Computed values

| Formula | Symmetry | Functional | Result |
|---|---|---|---|
| Rh$_2$PdB$_2$ | Cc | r²SCAN | stiffness coefficient c$_{44}$ 98.7 GPa; stiffness coefficient c$_{55}$ 102 GPa; stiffness coefficient c$_{66}$ 39.6 GPa; stiffness coefficient c$_{15}$ 7.8 GPa; stiffness coefficient c$_{25}$ -8.3 GPa; stiffness coefficient c$_{35}$ -6.6 GPa |
| NbVCo$_2$Ge$_2$ | Pm | r²SCAN | stiffness coefficient c$_{44}$ 102 GPa; stiffness coefficient c$_{55}$ 103 GPa; stiffness coefficient c$_{66}$ 101 GPa; stiffness coefficient c$_{15}$ 0.3 GPa; stiffness coefficient c$_{25}$ 0.1 GPa; stiffness coefficient c$_{35}$ -0.2 GPa |
| Nb$_3$Ga$_2$ | P4/mbm | r²SCAN | stiffness coefficient c$_{11}$ 308 GPa; stiffness coefficient c$_{12}$ 121 GPa; stiffness coefficient c$_{13}$ 120 GPa; stiffness coefficient c$_{33}$ 276 GPa; stiffness coefficient c$_{44}$ 131 GPa; stiffness coefficient c$_{66}$ 103 GPa |
| Hf$_4$ZnN$_2$ | Cmcm | r²SCAN | stiffness coefficient c$_{44}$ 105 GPa; stiffness coefficient c$_{55}$ 137 GPa; stiffness coefficient c$_{66}$ 159 GPa |